Calculated properties

Crystal & System & Functional & Outward z-displacement of Mg at time 46.64 fs [Å] & Outward z-displacement of Mg at time 56.58 fs [Å] \\
\hline
F-modified MgO(100) (O → 2 F, 2.8 per nm²), initially bare & recoil ejection of Mg from the surface, kick along the outward normal to the Mg atom, which has 4 Mg-F bonds to the surface and is outermost, 1.41 nm² cell at 0 K, one trajectory after a recoil of 16.22 eV & r2SCAN molecular dynamics & 3.56 & 4.01 \\